Computed values

Compound & Case & Theory & Remark & Result \\
\hline
bare TiN(100) surface & reaction MoCl5 → MoCl5* (between the inhibitors) at a full inhibitor layer of aniline (bound by aniline → C6H6N* + ½ H2; 4.5 per nm²), in-plane cell area 1.78 nm², pressure of the gas 10 Pa & transition-state theory on rev-vdW-DF2//r²SCAN+rVV10 & not checked against measurements; from a constrained structure, not a true saddle; its electronic state is in doubt; the adsorbed precursor is ionized, so this holds only at about one per cell; the top may be a constrained point on the way into the layer; with estimated vibrations & Arrhenius activation energy of the reaction from the adsorbed state at 400 °C 1.56 eV; log10(k/s⁻¹) from the adsorbed state at 400 °C 0.5; log10 of the site-normalised forward rate (s⁻¹) at 400 °C, reverse step neglected -6.2 \\
methylated amorphous SiO2 (a model of SiOCH), with 2.8 Si-CH3 and 1.4 OH per nm², carrying the product of Ru(chd)(CO)3 → Ru(chd)(CO)2* + CO & reaction Ru(chd)(CO)2* + H2 → Ru(chd)(CO)2(H2) (which leaves the surface), in-plane cell area 1.45 nm², pressure of the gas 10 Pa & transition-state theory on rev-vdW-DF2//r²SCAN+rVV10 & not checked against measurements; one patch of a glass that a learned potential made; the slab may have a lower form & Arrhenius activation energy of the reaction from the adsorbed state at 250 °C 0.32 eV; log10(k/s⁻¹) from the adsorbed state at 250 °C 8.9; log10(k_rev/s⁻¹) at 250 °C 9.5; lg of the reactive collision probability at the surface at 250 °C -3.3 \\
W (110), bare & reaction Mo(cht)(CO)3 → Mo(cht)(CO)2* + CO* (Mo(cht)(CO)3 = tricarbonyl(cycloheptatriene)molybdenum) at a full inhibitor layer of 3-hexyne (bound by hexyne → C6H9* + ½ H2; 3.4 per nm²), less one molecule per cell,, in-plane cell area 1.48 nm², pressure of the gas 10 Pa & transition-state theory on r²SCAN+rVV10 & not checked against measurements; from a constrained structure, not a true saddle; the rate leaves out the wait in a deeper state, so may be far too fast; the top may be a constrained point on the way into the layer; with estimated vibrations & Arrhenius activation energy of the reaction from the adsorbed state at 250 °C 0.46 eV; log10 A (s⁻¹), reaction from the adsorbed state, 250 °C 13.5; log10(k/s⁻¹) from the adsorbed state at 250 °C 9.0; lg of the reactive collision probability at the surface at 250 °C -3.5 \\
Ru (0001), bare & reaction [C2H3O2]* + MoO2Cl2 → Cl* + [C2H3O2]MoO2Cl* at a full inhibitor layer of acetic acid (bound by AcOH → C2H3O2* + ½ H2; 7.6 per nm²), less one molecule per cell,, in-plane cell area 1.57 nm², pressure of the gas 10 Pa & transition-state theory on r²SCAN+rVV10 & not checked against measurements; from a constrained structure, not a true saddle; the adsorbed precursor is ionized, so this holds only at about one per cell; the top may be a constrained point on the way into the layer; with estimated vibrations & Arrhenius activation energy of the reaction from the adsorbed state at 400 °C 0.14 eV; log10 A (s⁻¹), reaction from the adsorbed state, 400 °C 12.2; log10(k/s⁻¹) from the adsorbed state at 400 °C 11.1; log10 of the site-normalised forward rate (s⁻¹) at 400 °C, reverse step neglected 2.9 \\
amorphous HfO2 with 6.7 OH per 100 Å² of surface & reaction O-H* + RuCpEt(CO)2 → O-RuEt(CO)2* + CpH (RuCpEt(CO)2 = dicarbonyl(cyclopentadienyl)(ethyl)ruthenium), in-plane cell area 1.19 nm², pressure of the gas 10 Pa & transition-state theory on r²SCAN+rVV10 & this method missed its lab check on sticking probabilities; a higher saddle may lie on the way; one patch of a glass that a learned potential made & Arrhenius activation energy of the reaction from the adsorbed state at 250 °C 1.24 eV; log10 A (s⁻¹), reaction from the adsorbed state, 250 °C 12.4; log10(k/s⁻¹) from the adsorbed state at 250 °C 0.4; log10(k_rev/s⁻¹) at 250 °C 7.8; lg of the reactive collision probability at the surface at 250 °C -8.8 \\
Cu (111), bare & reaction [C6H5S]* + HfCl4 → Cl* + [C6H5S]HfCl3 at a full inhibitor layer of benzenethiol (bound by PhSH → C6H5S* + ½ H2; 5.4 per nm²), in-plane cell area 1.48 nm², pressure of the gas 10 Pa & transition-state theory on optB88-vdW//r²SCAN+rVV10 & not checked against measurements; a higher saddle may lie on the way; an inhibitor lifts off the surface, over an unknown barrier; from a constrained structure, not a true saddle; with estimated vibrations & Arrhenius activation energy of the reaction from the adsorbed state at 250 °C 0.95 eV; log10(k/s⁻¹) from the adsorbed state at 250 °C 3.6; log10(k_rev/s⁻¹) at 250 °C 10.1; lg of the reactive collision probability at the surface at 250 °C -9.3 \\
amorphous Al2O3 with 7.2 OH per 100 Å² of surface & reaction [C2F3O2]* + Mo(CO)6 → [C2F3O2]Mo(CO)5* + CO at a full inhibitor layer of CF3COOH (bound by CF3COOH + OH* → C2O2F3* + H2O; 3.6 per nm²), less one molecule per cell,, in-plane cell area 1.11 nm², pressure of the gas 10 Pa & transition-state theory on r²SCAN+rVV10 & not checked against measurements; one patch of a glass that a learned potential made; the slab has a lower form; with estimated vibrations & Arrhenius activation energy of the reaction from the adsorbed state at 250 °C 1.61 eV; log10 A (s⁻¹), reaction from the adsorbed state, 250 °C 13.0; log10(k/s⁻¹) from the adsorbed state at 250 °C -2.5; log10(k_rev/s⁻¹) at 250 °C 11.4; lg of the reactive collision probability at the surface at 250 °C -9.6 \\
amorphous Si3N4 film surface with NH2 and NH site densities of 4.3 and 4.3 nm⁻², respectively & reaction iPrOH → OiPr* + H* (by O-H scission, opening one of the surface's Si-N bonds; iPrOH = isopropanol), in-plane cell area 1.16 nm², pressure of the gas 10 Pa & transition-state theory on HSE06-D3(BJ)//r²SCAN+rVV10 & r2SCAN+rVV10 missed its lab check on sticking probabilities; its edge-sharing tetrahedra may be unusually reactive; one patch of a glass that a learned potential made; the slab has a lower form & Arrhenius activation energy of the reaction from the adsorbed state at 250 °C 1.36 eV; log10(k/s⁻¹) from the adsorbed state at 250 °C -1.4; log10(k_rev/s⁻¹) at 250 °C -1.9; log10 of the site-normalised forward rate (s⁻¹) at 250 °C, reverse step neglected -6.0 \\
amorphous Ta2O5 with 4.7 OH per nm² & reaction [C6H6N]* + Ru(tmm)(CO)3 → [C6H6N]Ru(tmm)(CO)2* + CO (Ru(tmm)(CO)3 = tricarbonyl(trimethylenemethane)ruthenium) at a full inhibitor layer of aniline (bound by aniline + OH* → C6H6N* + H2O; 3.9 per nm²), 1.27 nm² cell, gas at 10 Pa & transition-state theory on ωB97M-V//r²SCAN+rVV10 & not checked against measurements; one patch of a glass that a learned potential made; the slab has a lower form; with estimated vibrations & Arrhenius activation energy of the reaction from the adsorbed state at 250 °C 2.05 eV; log10(k/s⁻¹) from the adsorbed state at 250 °C -7.0; log10(k_rev/s⁻¹) at 250 °C 12.4; lg of the reactive collision probability at the surface at 250 °C -19.6 \\